Simulation summary

Be4CdS5 (I-4m2) was studied in DFT-PBEsol, where its m_h* (harmonic average over directions) equals 0.606 m₀.
MgZn3S3Se (R3m, rhombohedral) (uniaxial [1-100] strain of +0.5%) was studied in DFT-PBEsol, where its mean transverse normal strain equals -0.153 %.
Within DFT-r2SCAN, K2CuMn3F12 (R-3m, rhombohedral) is found to have a magnetization M of 0.73 μB per atom.
Al4TeSe2S (P3m1, trigonal) was studied in PBEsol+D3(BJ) (remark: doubtful: it includes the strain energy of another functional's geometry), where its E_form equals -0.54 eV per atom.